Simulation summary

## RaMg₂SeS₂ (space group Immm, #71)
DFT-LDA results
remark: doubtful: it includes the strain energy of another functional's geometry
formation energy: -1.66 eV per atom

## frankdicksonite (barium difluoride), starting from the C2/m structure
HSE06 hybrid DFT results
remark: doubtful: it includes the strain energy of another functional's geometry
formation energy: -4.04 eV per atom
measured: formation enthalpy -1207.1 kJ/mol (298 K)

## Sc-Sn compound Sc₂Sn (space group P6₃/mmc, #194)
SevenNet-l3i5 (machine-learned potential) results
formation energy: -0.60 eV per atom

## KGaC₂O₆ (space group R-3, #148)
AM05 results
remark: doubtful: it includes the strain energy of another functional's geometry
formation energy: -1.64 eV per atom

## BaSrZnAsSb (space group Pm, #6)
rev-vdW-DF2 results
formation energy: -0.90 eV per atom

## Nb₄SiCN₂ (space group Pmm2, #25)
rev-vdW-DF2 results
remark: doubtful: it includes the strain energy of another functional's geometry
formation energy: -0.55 eV per atom

## Sc-Hf-Al compound Sc₃HfAl₈ (space group P3m1, #156)
DFT (PBEsol) results
formation energy: -0.47 eV per atom

## strontium scandium oxide Sr₂Sc₂O₅ (space group P4/mmm, #123)
MACE-MPA-0+D3(BJ) (machine-learned potential) results
formation energy: -3.37 eV per atom

## gallium monosulfide (space group R3m, #160)
RPA@r2SCAN results
formation energy: -0.87 eV per atom
measured: GaS (P63/mmc): formation enthalpy -46.4 kcal/mol (298 K, combustion calorimetry)

## mercury tin lead sulfide Hg₄Sn₃PbS₄ (space group P3m1, #156)
DFT (PBEsol) results
formation energy: -0.24 eV per atom

## copper nickel tin oxide Cu₂NiSnO₄ (space group P2/m, #10)
vdW-DF-cx results
remark: doubtful: it includes the strain energy of another functional's geometry
formation energy: -0.98 eV per atom

## SiGeS2Se2 (space group P21)
DFT-LDA results
formation energy: -0.41 eV per atom

## In₂Ga₃AsP₄ (space group Imm2, #44)
HSE06 hybrid DFT results
remark: doubtful: it includes the strain energy of another functional's geometry
formation energy: -0.41 eV per atom

## V-Fe-Pt compound VFePt₂ (space group P4/mmm, #123)
DFT (PBEsol) results
remark: doubtful
formation energy: -0.43 eV per atom

## BaSr3Mg2AsP3 (space group Cm)
r2SCAN meta-GGA results
formation energy: -1.22 eV per atom

## CrTiCoSi (space group F-43m)
DFT (PBEsol) results
formation energy: -0.47 eV per atom